First-principles data

| Compound | Symmetry | Functional | Remark | Result |
|---|---|---|---|---|
| SnSeTe | P3m1 | PBE+D3(BJ) | - | density of states within about 0.2 eV of the Fermi level 0.518 states/eV per atom; mean Fermi velocity 7.234 10⁵ m/s |
| CoPtSi2 | Pmm2 | PBE | doubtful | density of states within about 0.2 eV of the Fermi level 0.496 states/eV per atom |